Task: estimate the r²SCAN+rVV10 result for an α-In2Se3-type monolayer of Ga2S3 at the transition state of uniform reversal with its dipole opposite to the polar form's (the polar form is taken with its fourfold metal below and sixfold above, in an applied vertical field D/ε0, positive upward, atoms held fixed) (remark: not checked against measurements).
Answer: E(-2 V/nm) − E$_{polar}$(-2 V/nm) 115.38 meV per 5-atom cell, E(-1 V/nm) − E$_{polar}$(-1 V/nm) 103.86 meV per 5-atom cell, E(-0.4 V/nm) − E$_{polar}$(-0.4 V/nm) 96.94 meV per 5-atom cell, E(0 V/nm) − E$_{polar}$(0 V/nm) 92.32 meV per 5-atom cell, E(0.4 V/nm) − E$_{polar}$(0.4 V/nm) 87.69 meV per 5-atom cell and E(1 V/nm) − E$_{polar}$(1 V/nm) 80.75 meV per 5-atom cell